Computed values

* La₂YGe in P4/mmm, tetragonal: HSE computed band gap 0.00 eV
* LaNdIn₂O₂ in Imma, orthorhombic: SevenNet-0 (machine-learned potential) shear modulus (Hill average) 16.15 GPa, Young's modulus (Hill average) 44.26 GPa, highest zone-centre vibration of the computed cell 408.1 cm⁻¹, energy of mixing from LaInO and NdInO in the P4/nmm structure 3.611 meV/atom, Poisson's ratio (Hill average) 0.370, longitudinal speed of sound in a polycrystal 3.472 km/s
* Na₃VS₃Se in R3m, rhombohedral: r2SCAN+SOC (remark: doubtful) hole mass (harmonic mean over directions) 4.916 m_e
* Au₃PS₄ in P4̄3m, cubic: GGA-PBEsol bulk modulus 82 GPa
* Mo₆AlGe in Pm3̄, cubic: LDA longitudinal speed of sound in a polycrystal 6.805 km/s, transverse speed of sound in a polycrystal 3.760 km/s, elastic Debye temperature 510.8 K
* Cu₂CaGeTe₄ in I4̄2m, tetragonal: HSE03 computed smallest direct gap 1.420 eV
* WHf₃Te₈ in P6̄m2, hexagonal: r2SCAN+rVV10 energy of formation -0.60 eV per atom
* WF₃ in C2/m, monoclinic: rVV10 volume 12.2 Å³ per atom
* ordered PbS₀.₈Te₀.₂ in I4̄m2, tetragonal: SevenNet-0 (machine-learned potential) volume 38.1 Å³ per atom
* ZnInAl₃ in Cm, monoclinic: PET-OMAD-S (machine-learned potential) (remark: doubtful) volume 19.1 Å³ per atom
* NaS in Cmce, orthorhombic: GGA-PBEsol static permittivity 9.7
* Hf₂TiS₃Se₃ in R3, rhombohedral: rVV10 lowest optical phonon at the zone centre (negative if imaginary) 54.10 cm⁻¹
* CdMn₂SnO₆ in R3, rhombohedral: GGA-PBEsol (remark: doubtful) mean electron mass 0.93 electron masses
* cotunnite HfO2 in Pnma, -1.2% biaxial strain in the (001) plane: LDA computed smallest direct gap 3.140 eV [expt.: unstrained HfO2 (phase not stated): smallest direct gap 5.9 eV]
* AuNiIn in F4̄3m, cubic: r²SCAN energy of formation 0.10 eV per atom
* Se in Cmme, orthorhombic: rVV10 (remark: doubtful: it relaxed to a cell whose proportions differ from the given one's by over 8%) lowest optical phonon at the zone centre (negative if imaginary) 47.58 cm⁻¹